Compound & Symmetry & System & Theory & Remark & Energy of substitution [eV] \\
\hline
In$_{5}$Al$_{3}$P$_{7}$As & R3m & antimony atom occupying a phosphorus lattice site (site 6 of 7), 1 of 28 replaced & MS-PBEl & doubtful: it includes the strain energy of another functional's geometry & 0.86 \\
Mn$_{2}$GeBr$_{6}$ & C2/m & chromium atom occupying a manganese lattice site, 1 of 8 replaced & MACE-MPA-0 (machine-learned potential) & doubtful: it includes the strain energy of another functional's geometry & 0.70 \\
Mn2ZnC & R-3m & N substituting for C, 1 in 7 & HSE06 & doubtful & -0.74 \\
CaTi2O4 & Cmcm & Li substituting for Ti, 1 in 12 & r2SCAN & doubtful & -0.15 \\
wurtz-stannite Ag$_{2}$CdSiS$_{4}$ & - & copper atom occupying a cadmium lattice site, 1 of 4 replaced & r2SCAN+rVV10 & - & 1.44 \\
In$_{2}$Ga$_{2}$PAs$_{3}$ & P$\bar{4}$m2 & lead atom occupying a gallium lattice site, 1 of 8 replaced & TPSS & doubtful: it includes the strain energy of another functional's geometry & 1.46 \\
Zr$_{5}$MnSb$_{3}$ & P6$_{3}$/mcm & tungsten atom occupying a zirconium lattice site (8-fold site), 1 of 20 replaced & mBEEF & doubtful: it includes the strain energy of another functional's geometry & 2.62 \\
Pt2Si3 & P63/mmc & Ga substituting for Si (6-fold site), 1 in 24 & PBEsol & - & -0.46 \\
β-zinc diphosphide & - & bismuth atom occupying a zinc lattice site (site 1 of 2), 1 of 16 replaced & PBEsol & - & 3.21 \\
SrZnSi & P6$_{3}$/mmc & gallium atom occupying a silicon lattice site, 1 of 8 replaced & PET-OMat-S (machine-learned potential) & - & 0.44 \\
TiPd5Sb & P4/mmm & Pb substituting for Sb, 1 in 4 & r2SCAN & - & 0.40 \\
Cu$_{2}$HgSnS$_{2}$Se$_{2}$ & C2 & bromine atom occupying a sulfur lattice site, 1 of 8 replaced & MS-B86bl & doubtful: it includes the strain energy of another functional's geometry & 0.50 \\
MgY2N & P63/mmc & Ni substituting for Mg, 1 in 8 & PBEsol & - & 1.03 \\
BaPdRhGe$_{2}$ & I$\bar{4}$m2 & silver atom occupying a palladium lattice site, 1 of 5 replaced & HSE06 & - & 1.77 \\
MgRh$_{2}$Al & P4/mmm & indium atom occupying a magnesium lattice site, 1 of 8 replaced & HSE06 & - & -0.24 \\
zircon-type scandium vanadate & - & gold atom occupying a scandium lattice site, 1 of 6 replaced & PBEsol & - & 11.07 \\
Hf$_{4}$TaSe$_{10}$ & P$\bar{1}$ & lanthanum atom occupying a hafnium lattice site (site 1 of 2), 1 of 8 replaced & r2SCAN+D3(BJ) & - & -0.26 \\
cuprous phosphide & P6$_{3}$cm & sulfur atom occupying a phosphorus lattice site, 1 of 6 replaced & PBEsol & - & 0.67 \\
Ti2CrRh2CoAl2 & P-4m2 & Ru substituting for Rh (site 1 of 2), 1 in 8 & PBEsol & doubtful & 0.46 \\
CaPt2AuO6 & C2/m & F substituting for O (3-fold site), 1 in 18 & PBEsol & - & 0.31 \\
La$_{2}$BiO$_{2}$ & I4/mmm & titanium atom occupying a lanthanum lattice site, 1 of 10 replaced & LDA & - & 2.08 \\
Au$_{2}$PdSn & I$\bar{4}$m2 & cadmium atom occupying a palladium lattice site, 1 of 8 replaced & r2SCAN+SOC & doubtful: it includes the strain energy of another functional's geometry & 0.33 \\
Mg3ZnAl3 & P63/m & Ga substituting for Al, 1 in 12 & r2SCAN & - & -0.12 \\
bcc gold & - & titanium at a substitutional site, 1 of 32 replaced & BEEF-vdW & doubtful: it includes the strain energy of another functional's geometry & -0.72 \\
Rb2Ag4S3 & C2/m & Se substituting for S (site 2 of 3), 1 in 12 & r2SCAN+SOC & doubtful: it includes the strain energy of another functional's geometry & -0.01 \\
chalcopyrite zinc tin arsenide & - & cobalt atom occupying a zinc lattice site, 1 of 10 replaced & r2SCAN+rVV10 & doubtful: it includes the strain energy of another functional's geometry & 0.93 \\
RhBiS & P2$_{1}$3 & lead atom occupying a bismuth lattice site, 1 of 8 replaced & PBEsol & - & 0.47 \\
tetragonal Tl2PtCl4Br2 & I4/mmm & antimony replacing platinum (Sb_{Pt}), 1 out of 4 & PET-OMat-S (machine-learned potential) & - & -0.84 \\
Nb$_{6}$Zn$_{7}$ & R$\bar{3}$m & gallium atom occupying a zinc lattice site (6-fold site), 1 of 28 replaced & r2SCAN & - & -0.56 \\
Sr$_{6}$PtNi & P$\bar{3}$1c & palladium atom occupying a platinum lattice site, 1 of 4 replaced & r2SCAN & - & 0.84 \\
CsYbCl$_{3}$ & R$\bar{3}$m & rubidium atom occupying a cesium lattice site, 1 of 7 replaced & r2SCAN+D4 & - & 0.31 \\
TiPdNi4 & F-43m & Au substituting for Pd, 1 in 4 & HSE06 & - & 0.09 \\